First-principles data

Calculations on the band of the Si-O stretch of OH bonded to Si (mixed with the motion of the slab's own bonds; bend of OH bonded to Si; one mode per cell) at the reacting site before the step O-HfCl3* + H2S → O-HfCl2(SH)* + HCl (earlier: HfCl4 binds at O-H and loses Cl as HCl) on low-cristobalite SiO2(101) (single-silanol coverage: 4.9 nm⁻²) (1.6 nm² surface cell) with PBEsol yield an average interatomic distance in the bonds that stretch of 1.628 Å.